DFT results

The reaction AsH3(g) → AsH2* + H* (dissociative adsorption; AsH2 goes to the Si atom and H to the Ge atom) at the two atoms of one dimer (bare Si and bare Ge) on clean Si<sub>0.75</sub>Ge<sub>0.25</sub>(001)-(2×1) surface, pseudomorphically strained to Si (−1.0% strain) (A = 2.36 nm² per surface cell) was studied in HSE06-D3(BJ)//r2SCAN+rVV10 (remark: not checked against measurements; one random arrangement of the alloy), where its E<sub>ads</sub> before reaction (negative = bound) equals -1.19 eV and its energy of the product relative to the separated reactants equals -2.12 eV.
A C atom (bonded to H and 2 C; one of 3 alike) of intact adsorbed pyridine on clean GaAs(110) surface (at a coverage of 0.74/nm²) was studied in r2SCAN ΔSCF on r2SCAN+rVV10 geometries (remark: its lab check passed, but had no case like this; less sure, as electrons probably drifted into a level that the hole pulls down), where its C 1s core-level binding energy (CLBE, from the surface's pre-adsorption vacuum level, aligned to one measured peak) equals 290.37 eV.
the reaction MoCp(CO)2(NO)(g) + 5 O2(g) → Mo(s) + 6 CO2(g) + CO(g) + 5/2 H2(g) + 1/2 N2(g) was studied in ωB97M-V with measured sublimation enthalpies (remark: this method missed its lab check), where its ΔH(298 K) of reaction equals -23.53 eV.
Substitutional Cu on the Zr site in monoclinic zirconia (P2<sub>1</sub>/c, No. 14) (charge 0, spin 1/2, about C1 symmetry, nucleus: Zr with 7 O at 2.08 to 2.18 Å, 2.08 Å from the atom with the most spin) was studied in r2SCAN on HSE06 geometries (remark: not checked against measurements), where its ⁹¹Zr quadrupole coupling constant C<sub>Q</sub> equals -39.8 MHz.
Within r2SCAN, a Zn atom (neighbours O at 1.96, 1.98, 2.02 and 2.02 Å; nearest metal Zn at 3.08 Å; 4.09 Å from the defect) at an O vacancy holding one H (charge 0; as H on metal; the missing O was bonded to 2 In and 1 Ga; nearest metals Ga at 1.8 Å, In at 2.0 Å, In at 3.0 Å, Zn at 3.1 Å and In at 3.8 Å) in low-density amorphous InGaZnO<sub>4</sub> (4.75 g/cm³) (remark: not checked against measurements; a learned potential made the glass; the isotropic part lacks core polarization; this form is never the stable one in HSE06) is found to have an A<sub>iso</sub>(⁶⁷Zn) of 3.6 MHz, a smallest-magnitude principal component of the zinc-67 hyperfine interaction of 1.8 MHz, a principal value of A(⁶⁷Zn) with the second-largest magnitude of 3.1 MHz and a principal value of A(⁶⁷Zn) with the largest magnitude of 6.0 MHz.
gaseous TiCl2(NEt2) (name: dichloro(diethylamido)titanium) was studied in ωB97M-V//ωB97X-D3(BJ), where its Ti 3d contribution to the orbital occupied by the extra electron at the optimized anion geometry equals 91 %, its weight of the relaxed anion's excess-electron orbital outside the span of the occupied free-atom shells equals 4 % and its r<sub>rms</sub> (added-electron orbital, anion at its optimized geometry) equals 1.2 angstrom.
Within LAK, substitutional F on the O site in the TiN(001)/m-HfO<sub>2</sub>(010)/TiN(001) metal–insulator–metal stack (7.3 angstrom from the electrode's outer atomic plane at interface no. 1, inside monoclinic HfO<sub>2</sub>, bonding partners 3 Hf, 9.4×10¹³ per square centimetre) (remark: one site in one model) is found to have a charge state q(E<sub>F</sub> = E<sub>F</sub>,electrode) of 1 e, a Bader charge transfer from defect to electrode, in electrons gained by the electrode of 0.44 and a Bader charge of the F atom of -0.82 e.
A Ga atom (bonded to 1 O at 1.80 Å and 2 As at 2.42 to 2.50 Å; 0.0 Å from the defect's centre; 0.9 Å into the In0.5Ga0.5As from the interface) at a Ga dangling bond (backed by two As and one O) (charge +1; 0.9 Å into the In0.5Ga0.5As from the interface) in a stack of Al<sub>2</sub>O<sub>3</sub> on In<sub>0.5</sub>Ga<sub>0.5</sub>As(001) with cation termination was studied in HSE06 ΔSCF (remark: atoms' shifts narrowly missed their lab check; one small model of the interface; the alloy is an ordered stand-in), where its defect-induced shift in the Ga 2p binding energy of the same atom equals 1.24 eV.
gaseous Ti(OH)4 (name: tetrahydroxotitanium) was studied in CCSD(T)//ωB97X-D3(BJ) (remark: not checked against measurements), where its vertical ionization potential equals 11.48 eV, its IP_ad equals 10.42 eV, its adiabatic electron affinity equals 0.36 eV and its negative-ion vertical detachment energy equals 1.23 eV.
The (101) face of PtSi (platinum silicide) (Pnma, No. 62) (outer planes as cut: Si/Si/Pt/Pt at depths of 0.0/0.7/0.8/0.9 Å, axes: 5.7 × 3.6 × 6.0 Å) was studied in RPBE//rev-vdW-DF2 (remark: not checked against measurements), where its work function equals 4.91 eV. When PtSi (Pnma) is measured, the work function is 4.97 eV.
Within optB88-vdW//rev-vdW-DF2, the elementary step *SiCH₃ + *H → *CH₄ + *Si on the Ni-terminated (100) surface of δ-phase Ni₂Si (b < a < c setting) (remark: not checked against measurements; the surface itself rearranges) is found to have a ΔE<sub>rxn</sub> (species adsorbed separately) of 0.05 eV.
the Σ83 (119)[1-10] symmetric tilt grain boundary in rock-salt MgO was studied in r2SCAN, where its distance from the centre of the largest interstitial void to the nearest atomic nucleus equals 3.30 angstrom.
S substituting for Mo at the coincidence interface of tetragonal MoSi2(110) with Ti(0001) (Γ = 1/0.71 atoms/nm², 4:9 interface supercell, twisted by 0.1°, Ti lattice strained 2.8% and 2.5%) was studied in r2SCAN (remark: this method missed its lab check; an idealized interface, with no sites tried inside the Ti; the conductor would break within itself first), where its Rice-Wang change in cleavage work per impurity atom (negative when embrittling), impurity left on the MoSi<sub>2</sub> side of the cleaved interface equals -1.15 eV and its areal change in work of separation caused by the solute (negative if embrittling), solute on the MoSi<sub>2</sub> fracture surface equals -0.26 J/m².
gaseous BClI (name: chloroiodoboron) was studied in B2GP-PLYP-D3(BJ)//ωB97X-D3(BJ), where its IP_ad equals 6.96 eV.
One Kr atom in organosilicate glass (SiCOH) with one methyl group to three Si (modelled as Si30C10O55H30) (at one cell's bottleneck, centred 1.07 Å from the nearest atom of the undisturbed glass, closest contact Kr to H 2.66 Å, at the transition state) was studied in r2SCAN+rVV10 (remark: the glass is a bond-switching model), where its guest harm. vib. freq. (highest, glass fixed) equals 110 cm-1 and its rigid-host harmonic frequency ω of guest mode 2 (in descending order of frequency) equals 50 cm-1.
The etch step *NH2 + *NH → *N + NH3(g) (NH3 forming from NH2 and a neighbouring NH; once the site has reacted with 3 HCl) on pristine GaN(10-10) (simulation cell of 0.99 nm²) was studied in HSE06-D3(BJ)//r2SCAN+rVV10 (remark: not checked against measurements; the initial surface may have a lower form), where its activation barrier equals 3.36 eV and its backward barrier from the surface-bound products equals 0.65 eV.